* triclinic As16S17 (space group P1): r²SCAN formation energy from the elements -0.1 eV/atom
* orthorhombic Cu2NiTeO6 (space group I212121): r2SCAN+U formation energy from the elements -1.1 eV/atom